Compound & System & Theory & Remark & Result \\
\hline
amorphous Ga-Zn oxide (Ga:Zn = 1:1) & O atom (of a hydroxyl; neighbours Ga at 1.98 Å (which has 5 O), Zn at 2.08 Å (5 O), Zn at 2.25 Å (5 O); H at 0.983 Å; 0.98 Å from the defect) at interstitial H (charge +1; as a hydroxyl; nearest metals Zn at 2.5 Å, Ga at 2.5 Å, Zn at 2.5 Å, Zn at 2.6 Å and Ga at 2.8 Å), 1 eV broadening, energy scale calibrated to ZnO's measured peak & r²SCAN with half a core hole & such values missed their lab check; a learned potential made the glass; includes a lasting rearrangement of the glass & O K-edge absorption onset at a cross section of 0.25 Mb 533.80 eV; centroid energy of the O K-edge absorption spectrum between 528 and 548 eV 540.20 eV; position of the 1st of 3 absorption peaks at the O K edge 535.8 eV; photon energy of O K-edge absorption peak 2 of 3 540.5 eV; position of the 3rd of 3 oxygen K-edge X-ray absorption peaks 542.7 eV \\
amorphous Ga-Zn-O with Ga:Zn = 2:1 & O atom (neighbours Ga at 1.87 Å (which has 3 O), Ga at 1.88 Å (5 O), Ga at 1.98 Å (5 O); 3.06 Å from the defect) at an O vacancy (charge 0; the missing O was bonded to 3 Ga; nearest metals Ga at 1.4 Å, Ga at 1.6 Å, Ga at 2.0 Å, Zn at 3.4 Å and Ga at 3.5 Å), broadening width 1 eV, energies corrected to reproduce the experimental peak in ZnO & r²SCAN with half a core hole & such values missed their lab check; a learned potential made the glass & O K-edge absorption onset at a cross section of 0.25 Mb 531.70 eV; centroid energy of the O K-edge absorption spectrum between 528 and 548 eV 539.42 eV; position of the 1st of 4 absorption peaks at the O K edge 536.2 eV; photon energy of O K-edge absorption peak 2 of 4 538.4 eV; position of the 3rd of 4 oxygen K-edge X-ray absorption peaks 540.9 eV; energy position of peak 4 of 4 in the O K-edge X-ray absorption near-edge structure 546.0 eV \\
amorphous In-Ga-O with In:Ga = 1:5 & O atom (neighbours Ga at 1.79 Å (which has 4 O), In at 2.00 Å (4 O); 2.5 Å from the defect) at an O vacancy (charge +2; the missing O was bonded to 4 Ga; nearest metals Ga at 2.2 Å, Ga at 2.3 Å, Ga at 3.1 Å, Ga at 3.1 Å and Ga at 3.1 Å), broadening width 1 eV, energies corrected to reproduce the experimental peak in ZnO & r²SCAN with a full core hole & such values missed their lab check; a learned potential made the glass; includes a lasting rearrangement of the glass & O K-edge absorption onset at a cross section of 0.25 Mb 529.95 eV; centroid energy of the O K-edge absorption spectrum between 528 and 548 eV 538.06 eV; position of the 1st of 4 absorption peaks at the O K edge 530.5 eV; photon energy of O K-edge absorption peak 2 of 4 532.7 eV; position of the 3rd of 4 oxygen K-edge X-ray absorption peaks 535.4 eV; energy position of peak 4 of 4 in the O K-edge X-ray absorption near-edge structure 539.2 eV \\
In2O3 in the amorphous phase & O atom (neighbours In at 2.15 Å (which has 5 O), In at 2.22 Å (6 O), In at 2.23 Å (5 O), In at 2.33 Å (6 O)), quenched structure 5, no defects, broadening of 1 eV, energy axis shifted so the ZnO peak matches experiment & r²SCAN with a full core hole & such values missed their lab check; a learned potential made the glass & O K-edge absorption onset at a cross section of 0.25 Mb 531.59 eV; centroid energy of the O K-edge absorption spectrum between 528 and 548 eV 537.78 eV; position of the 1st of 4 absorption peaks at the O K edge 533.4 eV; photon energy of O K-edge absorption peak 2 of 4 535.8 eV; position of the 3rd of 4 oxygen K-edge X-ray absorption peaks 537.7 eV; energy position of peak 4 of 4 in the O K-edge X-ray absorption near-edge structure 540.9 eV \\
low-density non-crystalline InGaZnO4 (mass density 5.53 g/cm³) & O atom (neighbours Ga at 1.82 Å (which has 4 O), Ga at 1.86 Å (4 O), Zn at 2.02 Å (4 O); 2.41 Å from the defect) at an O vacancy (charge +2; the missing O was bonded to 3 Ga and 1 Zn; nearest metals Ga at 2.1 Å, Zn at 2.3 Å, Ga at 2.4 Å, Ga at 2.4 Å and Ga at 3.1 Å), broadening width 1 eV, energies corrected to reproduce the experimental peak in ZnO & LAK with a full core hole on r²SCAN geometries & such values missed their lab check; a learned potential made the glass & O K-edge absorption onset at a cross section of 0.25 Mb 532.48 eV; centroid energy of the O K-edge absorption spectrum between 528 and 548 eV 538.41 eV; position of the only O K-edge absorption peak 534.3 eV \\
amorphous In-Zn-O with In:Zn = 1:2 & random O atom, no defects introduced & LAK with a full core hole on r²SCAN geometries & such values missed their lab check; a learned potential made the glass & O K-edge onset (σ = 0.25 Mb, 1 eV broadening, calibrated to expt. ZnO peak, avg. of 56 sites) 531.70 eV; lowest O K-edge XAS onset energy among 56 sites (at a cross section of 0.25 Mb, broadened by 1 eV, aligned to the experimental ZnO peak) 530.97 eV; O K-edge XANES onset energy (maximum across 56 sites, 0.25 Mb cross-section criterion, 1 eV broadening, energy scale aligned with the measured ZnO peak) 532.45 eV; O K-edge onset std. dev. (1σ, 56 sites) 0.30 eV; mean E_onset at the O K edge (4 sites bonded to 2 In + 1 Zn, threshold 0.25 Mb, broadening 1 eV, calibrated to expt. ZnO peak) 531.31 eV; mean E_onset at the O K edge (17 sites bonded to 2 In + 2 Zn, threshold 0.25 Mb, broadening 1 eV, calibrated to expt. ZnO peak) 531.63 eV \\
amorphous In-Ga-O with In:Ga = 1:2 & O atom (neighbours Ga at 1.82 Å (which has 4 O), Ga at 1.88 Å (4 O), In at 2.12 Å (5 O)), quenched structure 1, no defects, broadening of 1 eV, energy axis shifted so the ZnO peak matches experiment & r²SCAN with a full core hole & such values missed their lab check; a learned potential made the glass & O K-edge absorption onset at a cross section of 0.25 Mb 532.77 eV; centroid energy of the O K-edge absorption spectrum between 528 and 548 eV 538.79 eV; position of the 1st of 2 absorption peaks at the O K edge 534.1 eV; photon energy of O K-edge absorption peak 2 of 2 537.9 eV \\
amorphous In-Ga oxide (In:Ga = 1:1) & O atom (neighbours Ga at 1.85 Å (which has 4 O), In at 2.15 Å (5 O), In at 2.22 Å (6 O), In at 2.23 Å (5 O); 1.47 Å from the defect) at an O vacancy (charge +2; the missing O was bonded to 3 In and 1 Ga; nearest metals In at 2.0 Å, In at 2.1 Å, Ga at 2.3 Å, In at 2.5 Å and Ga at 3.3 Å), 1 eV broadening, energy scale calibrated to ZnO's measured peak & r²SCAN with a full core hole & such values missed their lab check; a learned potential made the glass & O K-edge absorption onset at a cross section of 0.25 Mb 532.06 eV; centroid energy of the O K-edge absorption spectrum between 528 and 548 eV 538.81 eV; position of the 1st of 3 absorption peaks at the O K edge 533.7 eV; photon energy of O K-edge absorption peak 2 of 3 539.3 eV; position of the 3rd of 3 oxygen K-edge X-ray absorption peaks 543.9 eV \\